{"formula": "BiRuO3", "sg": "No. 161", "case": "ε_biax = -2.4% in the (0001) plane", "xc": "GGA-PBE", "strain component in the direction normal to (0001) [%]": 6.027}
{"formula": "ZrGeSi2O8", "sg": "No. 82", "case": "ε_biax = -0.75% in the (001) plane", "xc": "SevenNet-0+D3(BJ) (machine-learned potential)", "E_strained − E_unstrained [meV per atom]": 1.333, "mean biaxial stress (tension positive) [GPa]": -3.071}
{"formula": "MoV", "sg": "No. 65", "xc": "GGA-PBE", "electronic density of states near the Fermi level (within about 0.2 eV) [states/eV per atom]": 0.878, "average electron speed at the Fermi level [10⁵ m/s]": 5.072}
{"formula": "Zn5C2Te", "sg": "P-62m", "case": "-3% biaxial strain in the (0001) plane", "xc": "MACE-MPA-0+D3(BJ) (machine-learned potential)", "E_strained − E_unstrained [meV per atom]": 10.77, "mean biaxial stress (tension positive) [GPa]": -3.623}
{"formula": "BaSrTi2O6 (BST50)", "sg": "No. 225", "case": "uniaxially strained by +1.5% along [111]", "xc": "GGA-PBEsol", "V/N [A^3/atom]": 12.3}
{"formula": "K6NbAsSe8", "sg": "No. 146", "xc": "PET-MAD-S 1.6 (machine-learned potential)", "remark": "without LO-TO splitting", "maximum zone-center phonon frequency (no LO-TO splitting) [cm^-1]": 325}
{"formula": "In3Ga3Al2N8", "sg": "Cm", "case": "-3% biaxial strain in the (100) plane", "xc": "GGA-PBE", "a [Å]": 22.81, "length of lattice vector b [Å]": 3.220, "c [Å]": 5.593, "density [g/cm³]": 6.001, "mean nearest-neighbor separation [Å]": 1.955, "shortest N–neighbor distance in the first coordination shell [Å]": 1.863}
{"formula": "ZnGaAlO4", "sg": "No. 74", "case": "(001) plane strained biaxially by +1%, remaining dimensions unchanged", "xc": "GGA-PBEsol", "mean nearest-neighbor separation [Å]": 1.948, "shortest Ga–neighbor distance in the first coordination shell [Å]": 1.996, "distance from gallium to the furthest atom in its first coordination sphere [Å]": 2.006}
{"formula": "PdNiGe2", "sg": "No. 31", "case": "ε_biax = +0.75% in the (001) plane", "xc": "r²SCAN", "distance from palladium to the furthest atom in its first coordination sphere [Å]": 2.927, "strain component in the direction normal to (001) [%]": -0.840}
{"formula": "Ge3Si", "sg": "P63mc", "xc": "GFN1-xTB (tight binding)", "V/N [A^3/atom]": 23.7}
{"formula": "Pr2V2O7", "sg": "No. 227", "xc": "GGA-PBEsol", "formation energy from the elements [eV atom⁻¹]": -2.96}
{"formula": "Cd4S2TeSe", "sg": "No. 99", "xc": "PET-OMAD-S (machine-learned potential)", "remark": "doubtful: it includes the strain energy of another functional's geometry", "formation energy from the elements [eV atom⁻¹]": -0.39}
{"formula": "AuPdSnBi", "sg": "No. 156", "xc": "MACE-MPA-0 (machine-learned potential)", "formation energy from the elements [eV atom⁻¹]": -0.28}
{"formula": "SnSe (tin(II) selenide)", "case": "2D slab, biaxial strain ε∥ = +1%", "xc": "GGA-PBEsol", "valence band maximum below the vacuum level [eV]": 4.34}
{"formula": "Cd2HgS2Se", "sg": "P3m1", "xc": "Stillinger-Weber (force field)", "remark": "without LO-TO splitting", "maximum zone-center phonon frequency (no LO-TO splitting) [cm^-1]": 369}
{"formula": "Ta2Mo", "sg": "Fmmm", "xc": "PET-OMAD-S (machine-learned potential)", "Voigt–Reuss–Hill shear modulus [GPa]": 44.58, "Hill Young's modulus EH [GPa]": 124.4, "ν_VRH": 0.395, "polycrystalline longitudinal sound velocity [km s⁻¹]": 4.131, "transverse wave speed cT in a polycrystalline solid [km s⁻¹]": 1.719, "Debye temperature (elastic) [K]": 226.1}